Simulation summary

- Nb at the coincidence interface of Cu(111) with bcc Ta(110), substituting on the most compressed Cu site, one solute atom per 0.78 nm², matched at 14:10 surface cells, rotated by 10.2°, Ta strained by 3.1% and -2.7%: r2SCAN (remark: not checked against measurements; an idealized interface, with no sites tried inside the Ta) segregation energy relative to a substitutional site in bulk Cu (negative = favorable segregation) -0.12 eV
- Pd at the Σ5 (001) twist GB in fcc Cu, 0.64 nm² per solute atom: r2SCAN (remark: this method missed its lab check) min E_seg vs. substitutional solute in bulk Cu (E_seg < 0: segregation favored) -0.31 eV
- Be at the Cu(111)/β-Si3N4(0001) coincidence interface, 0.50 nm² of interface per solute atom, surface cell ratio 9:1, relative rotation 0°, residual Si3N4 strain -0.3% / -0.3%: RPBE (remark: not checked against measurements; an idealized interface, with no sites tried inside the Si3N4) min E_seg vs. substitutional solute in bulk Cu (E_seg < 0: segregation favored) -0.52 eV
- Ir at the Cu(111)/Ru(0001) coincidence interface, areal solute density 1/0.72 nm⁻², commensurate 13:12 surface cells, θ = 16.1°, ε(Ru) = -2.7%, -2.7%: PBEsol (remark: not checked against measurements; an idealized interface, with no sites tried inside the Ru) min E_seg vs. substitutional solute in bulk Cu (E_seg < 0: segregation favored) -0.21 eV
- Ge at the coincidence-site-lattice (CSL) interface of Cu(111) and trigonal Ta2N(0001) with Ta termination, 0.72 nm² of interface per solute atom, surface cell ratio 13:9, relative rotation 13.9°, residual Ta2N strain -1.2% / -1.2%: RPBE (remark: not checked against measurements; an idealized interface, with no sites tried inside the Ta2N) min E_seg vs. substitutional solute in bulk Cu (E_seg < 0: segregation favored) -0.27 eV